Simulation summary

According to r²SCAN+rVV10, the reaction MoO2Br* + H2 → MoHOBr(OH)* on amorphous HfO<sub>2</sub> with 6.7 OH nm⁻² after the reaction O-H* + MoO<sub>2</sub>Br<sub>2</sub> → O-MoO<sub>2</sub>Br* + HBr (1.19 nm² cell) (remark: one patch of a glass that a learned potential made) has a length of the new H-O bond in the product of 0.96 Å and a length of the new Mo-H bond in the product of 1.74 Å.